According to r²SCAN+U, FeGaRh2O6 (Pc, monoclinic) has a calculated Kane energy at the minimum direct band gap of 0.02 eV, a calculated energy of the absorption threshold above the fundamental gap of 0.04 eV, a birefringence value (Δn) at λ = 589 nm of 0.244 and an index of refraction at 589 nm of 3.55.

According to r²SCAN+rVV10, Zn2SnS2Cl4 (P-4m2) has a calculated Kane energy at the minimum direct band gap of 1.23 eV.

According to r²SCAN+U, Ti2O3 (Pbca) has a calculated Kane energy at the minimum direct band gap of 0.08 eV, a calculated energy of the absorption threshold above the fundamental gap of 0.02 eV, a birefringence value (Δn) at λ = 589 nm of 0.337 and an index of refraction at 589 nm of 2.56.

According to DFT (r2SCAN), Cu2In2TeS3 (C2, monoclinic) has a calculated Kane energy at the minimum direct band gap of 1.45 eV.

According to DFT (r2SCAN), LaSb3Te7Se2 (R3m) has a calculated Kane energy at the minimum direct band gap of 0.43 eV.

According to r²SCAN+rVV10, KIn3S5 (R32, rhombohedral) has a calculated Kane energy at the minimum direct band gap of 0.92 eV.

At the r²SCAN+U level, NbMoO4 (P2_12_12, orthorhombic) shows a calculated Kane energy at the minimum direct band gap of 0.03 eV, a calculated energy of the absorption threshold above the fundamental gap of 0.28 eV, a birefringence value (Δn) at λ = 589 nm of 0.140 and an index of refraction at 589 nm of 2.98.

At the DFT (r2SCAN) level, orthorhombic calcium hafnate (Pnma, orthorhombic) shows a calculated Kane energy at the minimum direct band gap of 0.59 eV.

At the r²SCAN+rVV10 level, KLaP2S6 (P2_1/c, monoclinic) shows a calculated Kane energy at the minimum direct band gap of 0.08 eV.

According to r²SCAN+U, Ba2FeScO6 (P6_3mc, hexagonal) has a calculated Kane energy at the minimum direct band gap of 0.01 eV, a calculated energy of the absorption threshold above the fundamental gap of 0.29 eV, a birefringence value (Δn) at λ = 589 nm of 0.285 and an index of refraction at 589 nm of 3.03.

According to r²SCAN+U, MnTcO3 (Pnma) has a calculated Kane energy at the minimum direct band gap of 0.00 eV, a calculated energy of the absorption threshold above the fundamental gap of 0.50 eV, a birefringence value (Δn) at λ = 589 nm of 0.304 and an index of refraction at 589 nm of 3.46.

At the r²SCAN+rVV10 level, Tl4RaSe7 (Pmn2_1, orthorhombic) shows a calculated Kane energy at the minimum direct band gap of 1.72 eV.

According to DFT (r2SCAN), LaZn2NbN4 (I-42m, tetragonal) has a calculated Kane energy at the minimum direct band gap of 0.34 eV.

According to DFT (r2SCAN), Ga2As2H2ICl (P3m1) has a calculated Kane energy at the minimum direct band gap of 1.20 eV.

According to r²SCAN+rVV10, HfZrCl8 (C2) (gap: HSE06, wavelength: 589, thickness: 500) has a calculated Kane energy at the minimum direct band gap of 0.14 eV.

According to r²SCAN+rVV10, Ga6Sn2GeSe9 (P31m, trigonal) has a calculated Kane energy at the minimum direct band gap of 2.46 eV.

At the DFT (r2SCAN) level, Ca6NbO8 (Cmmm) (gap: G0W0, wavelength: 589, thickness: 500) shows a calculated Kane energy at the minimum direct band gap of 0.00 eV.

At the DFT (r2SCAN) level, Zn4GaSbTe4 (R3m, rhombohedral) shows a calculated Kane energy at the minimum direct band gap of 8.90 eV.

At the r²SCAN+rVV10 level, NaPrS2 (P4/mmm, tetragonal) (remark: 4f levels left out) shows a calculated Kane energy at the minimum direct band gap of 0.00 eV.